Calculated properties

Gd3Cu3Sb4 (I-43d, #220)
functional: PBEsol
cell parameter a: 9.496 Å

Ba2V5O9 (P4/mmm), P substituting for O (site 4 of 4), 1 in 18
functional: r²SCAN
cell parameter a: 3.981 Å
lattice parameter c: 11.86 Å
mean distance between the dopant and its 3 nearest neighbours: 2.168 Å
ΔV_atom/V_atom: 4.283 %

Hf5Se7Te3 (P3m1, #156)
functional: r2SCAN+D3(BJ)
cell parameter a: 3.805 Å
lattice parameter c: 32.02 Å

V2O5 (P-1), Lu substituting for V (5-fold site), 1 in 8
functional: rVV10
cell parameter a: 4.074 Å
b-axis length: 6.863 Å
lattice parameter c: 6.831 Å
mean distance between the dopant and its 5 nearest neighbours: 2.179 Å
ΔV_atom/V_atom: 0.473 %